With r²SCAN, we obtain for MnIrNiAl in Pmmm (remark: doubtful: it relaxed to a cell whose proportions differ from the given one's by over 8%) a total magnetic moment per atom of 1.17 μ_B/atom.

With r²SCAN, we obtain for Gd$_4$SnPTe$_2$ in Imma, #74 (ordered C2/m structure with 62% unlike-atom pairs) a total magnetic moment per atom of 3.54 μ_B/atom.